Calculated properties

Within PBEsol at r2SCAN's lattice, P on In's site next to a vacancy of In in zinc-blende InP (space group F-43m) (charge -1, Cs symmetry) (remark: further local modes may be missing) is found to have a d(P–P) (shortest at the defect, 64-site supercell, one k-point) of 2.202 Å.